Calculated properties

Si-III, substitutional Ni impurity, site fraction 1/64 / SevenNet-l3i5 (machine-learned potential) / substitution energy: -0.41 eV